Within LDA on r2SCAN+rVV10 geometries, a freestanding (110)-oriented monoclinic HfO2 (P21/c) thin film with a thickness of 8 cation layers (with 3 H2O taken up on each face per 38 Å² cell) (remark: not checked against measurements; sensitive to the arrangement of H) is found to have an absolute vacuum-level difference between the two surfaces of 0.01 eV.

a slab model of the tetragonal Hf0.5Zr0.5O2 (110) surface (P42/nmc, free-standing, 6 cation layers) (indexed on a 3.6 × 3.6 × 5.2 Å cell, Hf and Zr in alternate planes, with 2 HF taken up on each face per 26 Å² cell) was studied in r2SCAN on r2SCAN+rVV10 geometries (remark: not checked against measurements; it may have no barrier to the lower form; sensitive to the arrangement of H; only metastable), where its absolute vacuum-level difference between the two surfaces equals 0.00 eV.

Within LDA on r2SCAN+rVV10 geometries, a free-standing (111) film of 5 cation layers cut from non-polar orthorhombic (Pbcn) ZrO2 (indexed on a 5.0 × 5.6 × 5.2 Å cell, with 2 H2O taken up on each face per 48 Å² cell) (remark: not checked against measurements; the Pbcn crystal isn't quite a minimum; it may have no barrier to the lower form; sensitive to the arrangement of H; only metastable) is found to have an absolute vacuum-level difference between the two surfaces of 0.00 eV.